{"compound": "LuYSi2O7", "space_group": "#5", "system": "uniaxial [001] strain of -0.8%", "method": "GGA-PBEsol", "average electron effective mass [m_e]": 0.49}
{"compound": "HfGeSi2O8", "space_group": "#119", "method": "GGA-PBE", "average electron effective mass [m_e]": 0.37}
{"compound": "AlGaAg2O4", "space_group": "#7", "method": "PBE+D4", "average electron effective mass [m_e]": 0.28}
{"compound": "GaScYN3", "space_group": "#44", "method": "GGA-PBEsol", "average electron effective mass [m_e]": 0.34}
{"compound": "PbSi5Ge6", "space_group": "#8", "method": "r2SCAN meta-GGA", "remark": "doubtful: the gap is so narrow that the bands may be inverted", "average electron effective mass [m_e]": 0.22}
{"compound": "Si3Ge3N8", "space_group": "Pm", "system": "+1% biaxial strain in the (001) plane, other dimensions held", "method": "DFT-LDA", "average electron effective mass [m_e]": 0.42}
{"compound": "Ge5STe4", "space_group": "Cm", "method": "r2SCAN meta-GGA", "average electron effective mass [m_e]": 0.24}
{"compound": "ZnSn5SSe5", "space_group": "#6", "method": "GGA-PBE", "remark": "doubtful", "average electron effective mass [m_e]": 0.41}
{"compound": "ordered GaP0.5As0.5", "space_group": "#6", "system": "+1.2% (010) biaxial strain", "method": "GLLB-SC", "remark": "doubtful", "average electron effective mass [m_e]": 0.19}
{"compound": "BiCdS2Cl", "space_group": "#62", "method": "GGA-PBEsol", "average electron effective mass [m_e]": 0.41}
{"compound": "SnSiO4", "space_group": "P21/c", "system": "+2% uniaxial strain along [100], other dimensions held", "method": "DFT-LDA", "average electron effective mass [m_e]": 0.29}
{"compound": "B2CS", "space_group": "R3m", "system": "at 1.5 GPa", "method": "DFT-LDA", "average electron effective mass [m_e]": 0.37}
{"compound": "LaAs3O8", "space_group": "#8", "method": "DFT-LDA", "average electron effective mass [m_e]": 1.32}
{"compound": "ordered AlSe0.75S0.25", "space_group": "#156", "method": "r2SCAN+D4", "average electron effective mass [m_e]": 0.74}
{"compound": "monoclinic LiBO2", "system": "uniaxial [001] strain of -0.75%", "method": "GGA-PBEsol", "average electron effective mass [m_e]": 0.62}
{"compound": "Zn3Mg3S5Se", "space_group": "#156", "method": "LAK", "average electron effective mass [m_e]": 0.26}
{"compound": "ordered W0.25Mo0.75S2", "space_group": "#187", "system": "under biaxial strain of +2% in the (0001) plane, other dimensions fixed", "method": "GFN1-xTB (tight binding)", "remark": "doubtful: it relaxed to a cell whose proportions differ from the given one's by over 8%", "average electron effective mass [m_e]": 0.81}
{"compound": "B2NP", "space_group": "P-6m2", "system": "at 2 GPa", "method": "GFN1-xTB (tight binding)", "remark": "doubtful: it relaxed to a cell whose proportions differ from the given one's by over 8%", "average electron effective mass [m_e]": 0.85}
{"compound": "Al2TiYO6", "space_group": "#121", "method": "rVV10+U", "average electron effective mass [m_e]": 1.48}
{"compound": "W3S5Se", "system": "atomically thin sheet, uniaxial ε = +2.25% along the shortest lattice translation", "method": "GGA-PBEsol", "average electron effective mass [m_e]": 0.30}
{"compound": "NbS2Cl2", "space_group": "#12", "method": "r2SCAN+D3(BJ)", "average electron effective mass [m_e]": 1.90}
{"compound": "W2ZnCdO8", "space_group": "#3", "system": "+3% (010) biaxial strain", "method": "GGA-PBEsol", "average electron effective mass [m_e]": 1.94}
{"compound": "ordered Ge0.125Si0.875", "space_group": "#160", "system": "uniaxial [0001] strain of -1.5%", "method": "GGA-PBEsol", "average electron effective mass [m_e]": 0.27}
{"compound": "calomel (HgCl)", "system": "+2% (100) biaxial strain", "method": "LDA (VWN)", "average electron effective mass [m_e]": 0.74}